Calculated properties

- LaPdSn4 (space group Cmcm, no. 63): DFT-r2SCAN electronic DOS at the Fermi energy 0.46 per eV per atom
- GdAu2Zn3 (space group P6/mmm, no. 191): DFT-r2SCAN spontaneous magnetization 0.79 T, spin polarization of the density of states at the Fermi level -22 %
- Ca3Cu2Al7 (space group R-3m, no. 166): DFT-r2SCAN average Bader volume per Ca atom 14.3 Å³, average Bader volume per Cu atom 23.1 Å³, average Bader volume per Al atom 19.9 Å³
- AgZn2WO6 (space group C2/m, no. 12): DFT-r2SCAN electric field gradient (EFG) V_zz at tungsten nuclei -42.5 ×10²¹ V/m², EFG asymmetry parameter η at the W site 0.12
- Cs2TaNiS4 (space group Fddd, no. 70): r2SCAN+rVV10 shifted to the HSE06 gap calculated onset energy in excess of the band gap E_g 0.00 eV, threshold energy for direct absorption of 10 per micrometer 4.25 eV, direct-transition absorption coefficient α(589 nm) 0.00 per μm, ideal solar cell efficiency η (thickness L = 0.5 μm, direct absorption) 9.2 %
- CsNbF6 (space group R-3, no. 148): DFT-r2SCAN E_hull 0.0 meV/atom, cohesive energy E_c 4.98 eV per atom, mass per unit volume 3.89 g/cc
- C9H14O6 (space group P21, no. 4): r2SCAN+rVV10 shifted to the HSE06 gap n(0) 1.60, high-frequency dielectric constant 2.58, n(589 nm) 1.62, Δn (long-wavelength limit) 0.063, refractive-index anisotropy at 589 nm 0.067, Abbe number 72
- Ga4Al3 (space group P63/m, no. 176): DFT-r2SCAN unscreened Drude plasma frequency ħω_p 6.45 eV, lowest unscreened intraband plasma energy over electric-field directions 5.11 eV, lowest plasmon energy ħω_pl 14.05 eV, −ε′/ε″ (633 nm) 1.7, solar energy absorption of an opaque layer 15 %, visible light transmittance of a 10 nm film 10 %
- CaPdZnAl (space group R3m): DFT-r2SCAN shear modulus 29.9 GPa, E-modulus 77.0 GPa, lateral contraction ratio ν 0.29, mass per unit volume 4.73 g/cc, bulk modulus 54.8 GPa, elastic anisotropy index Aᵁ 2.0
- Ca3WO6 (space group C2/m, no. 12): DFT-r2SCAN calculated lowest direct energy gap with spin–orbit effects 3.54 eV
- HfPdAs (space group I4/mmm, no. 139): DFT-r2SCAN reflectivity (450 nm) 49 %, reflectivity (550 nm) 51 %, reflectivity (633 nm) 47 %, reflectivity (650 nm) 46 %
- Ca10AlTi8TaSi10O50 (space group P-1, no. 2): DFT-r2SCAN electric field gradient (EFG) V_zz at aluminum nuclei -2.99 ×10²¹ V/m², EFG asymmetry parameter η at the Al site 0.33, magnitude of the Al quadrupole coupling constant 10.6 MHz, highest zero-field quadrupole resonance frequency of the Al nuclei 3.11 MHz, electric field gradient (EFG) V_zz at tantalum nuclei -54.6 ×10²¹ V/m², EFG asymmetry parameter η at the Ta site 0.23